Simulation summary

transition-state theory on rev-vdW-DF2//r2SCAN+rVV10 predicts that tris(dimethylamino)silane adsorbed on a full inhibitor layer of (dimethylamino)trimethylsilane (bound by SiMe3(NMe2) → SiC5H14N* + ½ H2; 1.9 per nm²), less one molecule per cell, on bare Ru(0001) (1.57 nm² cell, gas at 10 Pa) (remark: not checked against measurements; with estimated vibrations) has a log₁₀ of the equilibrium fractional surface coverage of the undissociated molecule at 250 °C, reactions excluded of -4.8.
scalar-relativistic MP2 gives an isolated pair of neutral Ag and Hg atoms (lowest electronic state found, relative to the separate atoms) (remark: not checked against measurements) a two-body interaction energy at 0.9 Å separation of 488.8 eV, a two-body interaction energy at 1.1 Å separation of 203.2 eV, a two-body interaction energy at 1.2 Å separation of 133.5 eV, a two-body interaction energy at 1.3 Å separation of 88.36 eV, a two-body interaction energy at 1.4 Å separation of 58.31 eV and a two-body interaction energy at 1.5 Å separation of 37.85 eV.
transition-state theory on r2SCAN+rVV10 gives the reaction N-H* + HfCp(NMe2)3 → N-Hf(C5H5)(NMe2)2* + HNMe2 (first ligand exchange) on β-Si₃N₄ (0001) surface with NH₂ and NH densities of 6.0 and 6.0 nm⁻², respectively (1.50 nm² slab cell) (remark: this method missed its lab check on barriers) a log10 k (s⁻¹) for barrier crossing from the adsorbed state, 100 °C of -2.0, a log10 k (s⁻¹) for barrier crossing from the adsorbed state, 200 °C of 1.1, a log10 k (s⁻¹) for barrier crossing from the adsorbed state, 300 °C of 3.1 and a log10 k (s⁻¹) for barrier crossing from the adsorbed state, 400 °C of 4.5.
r2SCAN+rVV10 gives NEt3 adsorbed on amorphous SiO2 with 4.1 OH per nm² (coverage 0.69 per nm², intact) (remark: this method missed its lab check; one small patch, and a learned potential made the glass; the surface is metastable, as it has a lower form; at best metastable, as a reacted form is lower in r2SCAN+rVV10) an electronic adsorption energy ΔE_ads, exothermic negative of -1.03 eV.
r2SCAN + a Boltzmann size-effect model predicts that Ag₃Pt in Pm-3m (single-crystalline, (001) top surface, in-plane current with I ⟂ [100], specularity parameter p = 0 at all surfaces) (remark: not checked against measurements; its bulk resistivity comes from a calculation that missed its lab check) has a resistivity of a 5 nm wide square wire at 295 K of 25.2 μΩ cm, a resistivity of a 10 nm wide square wire at 295 K of 13.8 μΩ cm and a resistivity of a 20 nm wide square wire at 295 K of 8.02 μΩ cm.
B3LYP-D4/C-PCM gives the second transition state in the aqueous cleavage of the Si-O bond of Si(OH)F2-OH by HF (3 further explicit waters, etchant at 1 mol/L, associative path; at this point: H transfer) a Si–O distance to the leaving group of 1.698 Å and an imag. freq. (abs. value) of 396 cm-1.
r2SCAN+rVV10 gives one Ar atom in amorphous phase of ZrO₂ (closest guest–host pair Ar···O at 2.45 Å, in one cell's bottleneck, bounded by a ring of 5 Zr plus 5 O and centred 1.75 Å from the nearest atom of the glass without the guest) (remark: not checked against measurements; a learned potential made the glass; bonds of the glass change; a lower path may be missing) a percolation barrier for permeation through the glass, measured from the free gas of 5.27 eV, an overall diffusion barrier along the optimal minimum-energy path (MEP) through the glass, referenced to the lowest-energy site of 3.96 eV and a zero-point energy correction to the permeation barrier of 0.04 eV.
LAK on r2SCAN geometries predicts that an O atom (bonded to 4 In at 2.18 to 2.31 Å) in In₂O₃ (amorphous) (defect-free, melt-quenched sample 3) (remark: such values missed their lab check; a learned potential made the glass) has a nuclear quadrupole coupling constant C_Q of ¹⁷O of -1.79 MHz.